| Formula | Case | Theory | Remark | Result |
|---|---|---|---|---|
| bare α-quartz SiO2(0001) closed by siloxane bridges | etch step (*O)2SiF2 + HCl(g) → (*O)SiClF2 + *OH (HCl breaking the Si-O back bond; once the site has reacted with 2 HF), cell area 1.44 nm² | RPBE//r2SCAN+rVV10 | r2SCAN+rVV10 missed its lab check on barriers | activation energy Ea with respect to the adsorbed reactant state 1.40 eV; barrier height relative to the separated reactants 1.47 eV; reverse barrier 1.00 eV; overall activation energy (maximum energy increase from any state to any subsequent state) 1.47 eV |
| Ge(111) surface with each topmost Ge atom bonded to one H atom | etch step (*Ge)GeBr3 + H2O(g) → *GeH + GeBr3(OH)(g) (H2O breaking the last Ge-Ge back bond), cell area 1.25 nm² | r2SCAN+rVV10 | this method missed its lab check on barriers; a barrierless path may exist; a lower path may exist | activation energy Ea with respect to the adsorbed reactant state 2.26 eV; barrier height relative to the separated reactants 1.98 eV; reverse barrier height measured from the adsorbed product state 1.57 eV; overall Ea (max. rise from any state to a later one, incl. desorption) 2.26 eV |
| clean Si(001)-2×1 with +1.5% in-plane biaxial strain | reaction SiH2Cl2(g) → SiHCl2* + H* (dissociative adsorption) at the two atoms of one dimer (bare Si and bare Si), 2.44 nm² supercell | HSE06-D3(BJ)//r2SCAN+rVV10 | r2SCAN+rVV10 missed its lab check on barriers | energy barrier measured from the adsorbed state 0.29 eV; overall activation energy, largest rise from any state to a later one 0.29 eV |
| surface-fluorinated α-Al2O3(0001), 15.3 F nm⁻² | ligand transfer F* + GaCl3 → Cl* + GaFCl2, which hands Cl to a top Al atom (originally bonded to 3 O and 3 F), 1.37 nm² supercell | RPBE//r2SCAN+rVV10 | r2SCAN+rVV10 missed its lab check on barriers; a surface atom is also pulled from its site | energy barrier from the adsorbed state 2.17 eV; TS energy relative to separated reactants 2.37 eV; Ea,rev (from the adsorbed products) 0.38 eV |